formula	space group	method	theoretical absorption edge offset above E_g [eV]	direct absorption edge (α = 10 μm⁻¹) [eV]	optical absorption coefficient for vertical transitions at a wavelength of 589 nm [per μm]	ideal PCE at 0.5 μm absorber thickness (direct transitions only) [%]
Sc2HfS5	Cmcm, no. 63	r2SCAN shifted to the HSE06 gap	0.49	3.02	0.00	7.1